First-principles data

r2SCAN+U gives FeBO₃ (Pnma, no. 62) a one-dimensional rms displacement of Fe atoms at 298 K of 0.064 Å, a one-dimensional rms displacement of B atoms at 298 K of 0.066 Å and a one-dimensional rms displacement of O atoms at 298 K of 0.072 Å.
r²SCAN gives Ti₅Sn₃ (P6₃/mcm, no. 193) a one-dimensional rms displacement of Ti atoms at 298 K of 0.084 Å and a one-dimensional rms displacement of Sn atoms at 298 K of 0.074 Å.
r2SCAN+rVV10 predicts that Ba2Ca2BiPO (I4mm) has a one-dimensional rms displacement of Ba atoms at 298 K of 0.111 Å, a one-dimensional rms displacement of Ca atoms at 298 K of 0.097 Å, a one-dimensional rms displacement of Bi atoms at 298 K of 0.092 Å, a one-dimensional rms displacement of P atoms at 298 K of 0.101 Å and a one-dimensional rms displacement of O atoms at 298 K of 0.098 Å.
r²SCAN predicts that LaScSi (I4/mmm, no. 139) has a one-dimensional rms displacement of La atoms at 298 K of 0.085 Å, a one-dimensional rms displacement of Sc atoms at 298 K of 0.097 Å and a one-dimensional rms displacement of Si atoms at 298 K of 0.088 Å.
r²SCAN gives BaMnGe (P4/nmm, no. 129) a one-dimensional rms displacement of Ba atoms at 298 K of 0.106 Å, a one-dimensional rms displacement of Mn atoms at 298 K of 0.103 Å and a one-dimensional rms displacement of Ge atoms at 298 K of 0.099 Å.
r2SCAN+U gives cordylite (NaBaCe₂(CO₃)₄F) a one-dimensional rms displacement of Na atoms at 298 K of 0.143 Å, a one-dimensional rms displacement of Ba atoms at 298 K of 0.098 Å, a one-dimensional rms displacement of Ce atoms at 298 K of 0.078 Å, a one-dimensional rms displacement of C atoms at 298 K of 0.087 Å, a one-dimensional rms displacement of O atoms at 298 K of 0.114 Å and a one-dimensional rms displacement of F atoms at 298 K of 0.207 Å.
r2SCAN+rVV10 gives CsKSiSeS₂ (C2/m, no. 12) a one-dimensional rms displacement of Cs atoms at 298 K of 0.163 Å, a one-dimensional rms displacement of K atoms at 298 K of 0.178 Å, a one-dimensional rms displacement of Si atoms at 298 K of 0.129 Å, a one-dimensional rms displacement of Se atoms at 298 K of 0.167 Å and a one-dimensional rms displacement of S atoms at 298 K of 0.154 Å.
r²SCAN gives stannite-type Cu₂ZnSnSe₄ a one-dimensional rms displacement of Cu atoms at 298 K of 0.133 Å, a one-dimensional rms displacement of Zn atoms at 298 K of 0.116 Å, a one-dimensional rms displacement of Sn atoms at 298 K of 0.098 Å and a one-dimensional rms displacement of Se atoms at 298 K of 0.101 Å.
r²SCAN predicts that ScZn₁₂ (I4/mmm, no. 139) has a one-dimensional rms displacement of Sc atoms at 298 K of 0.087 Å and a one-dimensional rms displacement of Zn atoms at 298 K of 0.104 Å.
r2SCAN+rVV10 gives CaAl₂Se₄ (Cccm, no. 66) a one-dimensional rms displacement of Ca atoms at 298 K of 0.130 Å, a one-dimensional rms displacement of Al atoms at 298 K of 0.102 Å and a one-dimensional rms displacement of Se atoms at 298 K of 0.104 Å.
r²SCAN predicts that MgGaRhO4 (Imma) has a one-dimensional rms displacement of Mg atoms at 298 K of 0.068 Å, a one-dimensional rms displacement of Ga atoms at 298 K of 0.059 Å, a one-dimensional rms displacement of Rh atoms at 298 K of 0.050 Å and a one-dimensional rms displacement of O atoms at 298 K of 0.067 Å.
r²SCAN gives Mg₃CdS₄ (P-43m, no. 215) a one-dimensional rms displacement of Mg atoms at 298 K of 0.116 Å, a one-dimensional rms displacement of Cd atoms at 298 K of 0.124 Å and a one-dimensional rms displacement of S atoms at 298 K of 0.110 Å.
r²SCAN gives Ir3Si4 (Pnma) a one-dimensional rms displacement of Ir atoms at 298 K of 0.057 Å and a one-dimensional rms displacement of Si atoms at 298 K of 0.064 Å.
r²SCAN predicts that alpha-Ta₂C (P-3m1, no. 164) has a one-dimensional rms displacement of Ta atoms at 298 K of 0.047 Å and a one-dimensional rms displacement of C atoms at 298 K of 0.057 Å.
r2SCAN+rVV10 predicts that Sr7Bi3O2 (I4/mmm) has a one-dimensional rms displacement of Sr atoms at 298 K of 0.112 Å, a one-dimensional rms displacement of Bi atoms at 298 K of 0.104 Å and a one-dimensional rms displacement of O atoms at 298 K of 0.109 Å.
r2SCAN+rVV10 predicts that MgZn₂Te₃ (Cc, no. 9) has a one-dimensional rms displacement of Mg atoms at 298 K of 0.133 Å, a one-dimensional rms displacement of Zn atoms at 298 K of 0.131 Å and a one-dimensional rms displacement of Te atoms at 298 K of 0.115 Å.